[PBEsol] Sc2InAl2N5 (space group C2/m), +2% biaxial strain in the (001) plane: V/N = 10.6 A^3/atom